First-principles data

Within optB88-vdW, a Se atom occupying a S lattice site in rhombohedral ordered Cd₀.₈Hg₀.₂S₀.₂Te₀.₈ [R3m] (on 1 of 4 sublattice sites) is found to have a substitutional energy of 0.1 eV.
Within DFT-r2SCAN, a Cu atom occupying a Hg lattice site in tetragonal mercury selenide [P4₂/mnm] (on 1 of 16 sublattice sites) is found to have a substitutional energy of 0.6 eV.
Within rev-vdW-DF2, Nb substituting for Mo (next to 2 S, 3 Se and 1 Te) in Mo4S2Se5Te [Pm] (1 in 16) (remark: doubtful: it includes the strain energy of another functional's geometry) is found to have a substitutional energy of -0.8 eV.
A B atom occupying a Zn lattice site (site 1 of 3) in monoclinic ordered Cd₀.₂₅Zn₀.₇₅Se [Cm] (on 1 of 12 sublattice sites) was studied in DFT-PBEsol, where its substitutional energy equals 3.2 eV.
Within DFT-PBEsol, an In atom occupying a Zn lattice site in tetragonal ZnTi₂Sb₃ [P-4m2] (on 1 of 4 sublattice sites) is found to have a substitutional energy of 0.4 eV.
Within DFT-PBEsol, a Hf atom occupying a Zr lattice site in tetragonal Co₂ZrY [P4/mmm] (on 1 of 8 sublattice sites) is found to have a substitutional energy of -0.1 eV.
Hg substituting for Al (6-fold site) in Ba3Mg2Al7 [R-3m] (1 in 28) was studied in DFT-r2SCAN (remark: doubtful), where its substitutional energy equals -0.2 eV.
A Pb atom occupying a Bi lattice site (site 2 of 2) in a sheet of ordered Sn₀.₅Ge₀.₅Bi₂Te₄ (on 1 of 8 sublattice sites) was studied in r2SCAN+rVV10 (remark: doubtful), where its substitutional energy equals 0.1 eV.